Simulation summary

Cu2O (111)/AlN (10-10) heterojunction | r2SCAN+rVV10 with HSE06 band edges | valence offset (film less substrate): 1.37 eV | conduction offset (film less substrate): -2.32 eV
RuGa2 (001)/SrF2 (111) heterojunction | r2SCAN+rVV10 with HSE06 band edges | valence offset (film less substrate): 6.12 eV | conduction offset (film less substrate): -2.36 eV